Simulation summary

* tetragonal Rh4InAl3 (space group P4/mmm), -3% (001) biaxial strain, out-of-plane dimension fixed: DFT (LDA) theoretical electronic band gap 0.00 eV